Computed values

Within optB88-vdW, Ag2 As2 Ba1 Ca1 (P-3m1) is found to have a ΔHf of -0.82 eV per atom.

In2 P2 S2 Se5 Te1 (P1) was studied in SCAN+rVV10 (remark: doubtful: it includes the strain energy of another functional's geometry), where its ΔHf equals -0.32 eV per atom.

Within vdW-DF2, Cu1 Mg3 Pd2 (P4/mmm) is found to have a ΔHf of -0.60 eV per atom.

Mg3TaNb2Pt6 (Cmmm) was studied in PBEsol, where its ΔHf equals -0.76 eV per atom.

CuPt-ordered Ga0.5Al0.5As was studied in PBEsol+D3 (remark: doubtful: it includes the strain energy of another functional's geometry), where its ΔHf equals -0.36 eV per atom.

Within optPBE-vdW, Si2 Ti1 W1 (P21/m) is found to have a ΔHf of -0.30 eV per atom.

Mo5Pt3 (Cmmm) was studied in PET-MAD-S 1.6 (machine-learned potential), where its ΔHf equals -0.19 eV per atom.

Within PET-OMAD-S (machine-learned potential), RbNa2BN2 (I4/mmm) is found to have a ΔHf of -0.54 eV per atom.

Within mBEEF, CuAuC8N6 (Cm) (remark: doubtful: it includes the strain energy of another functional's geometry) is found to have a ΔHf of 0.44 eV per atom.

Within HSE06, Al1 Mg1 Y1 Zn2 (I-4m2) is found to have a ΔHf of -0.32 eV per atom.

Au1 La1 O1 (P4/nmm) was studied in PBEsol, where its ΔHf equals -2.24 eV per atom.

Within r²SCAN+SOC, Fr1 Li3 S2 (P-3m1) is found to have a ΔHf of -1.17 eV per atom.

Within MACE-MPA-0 (machine-learned potential), Mg1 Pb4 S4 Se1 (R-3m) is found to have a ΔHf of -0.68 eV per atom.

Ag2 Ca3 Ga1 (Cmmm) was studied in PBEsol, where its ΔHf equals -0.35 eV per atom.

Nb1 Pd1 Ta2 (P4/mmm) was studied in r²SCAN+SOC, where its ΔHf equals -0.11 eV per atom.

Within r2SCAN, C1 In1 Ta3 (Cmcm) is found to have a ΔHf of -0.32 eV per atom.